compound  space group  case  theory  remark  result
orthorhombic Hf5Pd  Cmmm  -0.5% [100] uniaxial strain  r²SCAN  -  lattice constant a 4.879 Å; lattice constant b 15.14 Å; lattice constant c 3.343 Å; density 13.43 g/cm³; mean distance to the nearest neighbour 2.889 Å; shortest distance from Pd to its first shell of neighbours 2.793 Å
Ni3PdInBi  P-6m2  -  GGA-PBEsol  doubtful: the cell is unstable against strain in DFT  elastic constant C11 115.8 GPa; elastic constant C12 234.0 GPa; elastic constant C13 68.50 GPa; elastic constant C33 263.2 GPa; elastic constant C44 9.85 GPa
monoclinic Sr2RuFeO6  C2/m  -  rev-vdW-DF2+U  -  density of states within about 0.2 eV of the Fermi level 0.718 states/eV per atom; spin polarisation near the Fermi level 18.46 %; largest spin moment on one atom 4.202 μB
monoclinic MgPb3S4  C2/m  +1% (001) biaxial strain  HSE  -  computed band gap 1.40 eV
tetragonal Mn4VFeTi2N2  I4/mmm  -  TASK  doubtful  computed band gap 0.00 eV
rhombohedral LiNbS3  R-3  -  HSE  -  volume 19.7 Å³/atom
tetragonal TiNbN  P4/nmm  -  PET-OMat-S (machine-learned potential)  -  shear modulus (Hill average) 100.1 GPa; Young's modulus (Hill average) 259.9 GPa; elastic constant C11 361.4 GPa; elastic constant C12 126.6 GPa; elastic constant C13 151.0 GPa; elastic constant C33 347.1 GPa
Mg2TaN3  C2/m  -  GGA-PBEsol  -  hole mass (harmonic mean over directions) 0.503 m_e; shear modulus (Hill average) 142.8 GPa; Young's modulus (Hill average) 343.9 GPa; Poisson's ratio (Hill average) 0.204; longitudinal speed of sound in a polycrystal 7.270 km/s